Computed values

crystal, space group, lab value, functional, formation energy [eV per atom]
Pt6Sb2P, I4/mmm, -, DFT-PBE, -0.29
BaSrIrAg, Pmmn, -, DFT-PBE, -0.14
YbB2, P6/mmm, -, DFT-PBE, -0.38
CrB-type ThRu, -, "formation enthalpy -121.8 kJ/mol (orthorhombic, 298 K)", DFT-PBE, -0.51
KYb3Si5, Cmcm, -, r2SCAN+rVV10, -0.52
ErLuCl6, C2/c, -, r2SCAN+rVV10, -2.64
NdRhIn5, P4/mmm, -, DFT (r2SCAN), -0.58
Ru2AuAl3, P-3m1, -, DFT (r2SCAN), -0.64
Ca(OH)I, Pnma, -, r2SCAN+rVV10, -2.01
AcPtInSn2, P4/nmm, -, DFT (r2SCAN), -0.64
Li2ZnHfO4, P2/c, -, DFT (r2SCAN), -2.62
K2La2Bi2O, I4/mmm, -, r2SCAN+rVV10, -1.51
Tb2HfN2S2, P21/c, -, DFT (r2SCAN), -2.13
Tl2ZrF6, P-3m1, -, DFT (r2SCAN), -3.15
quartz-type BAsO4, P3121, -, DFT (r2SCAN), -1.79
K2ThO3, C2/m, -, DFT (r2SCAN), -2.82
H2Si2O3, P321, -, r2SCAN+rVV10, -1.92
LiIr2Zn, P-3m1, -, DFT (r2SCAN), -0.19
FeGa2, I4/mmm, -, DFT (r2SCAN), 0.05
Ca3CdS4, Pm-3m, -, r2SCAN+rVV10, -2.03
Y2NiIn, Cmcm, -, DFT (r2SCAN), -0.50
ZrTi4Te4, I4/m, -, DFT (r2SCAN), -0.78
Ba3La2Gd2O9, R3, -, DFT (r2SCAN), -3.34
beta-ZrNiH, Cmcm, -, DFT (r2SCAN), -0.46